DFT results

MgAgAu6 (space group P-6m2) was studied in DFT-r2SCAN, where its small-sphere absorption in water over the 400–700 nm range equals 30 μm²/μm³ and its small-sphere absorption in water over the 700–1350 nm range equals 1.8 μm²/μm³.